## gaseous BiBr2, name: bismuth dibromide
ωB97M-V//ωB97X-D3(BJ) results
Bi 6p share of the extra electron's orbital in the relaxed anion: 81 %
Br 4p share of the extra electron's orbital in the relaxed anion: 17 %
root-mean-square radius of the extra electron's orbital in the relaxed anion: 2.0 Å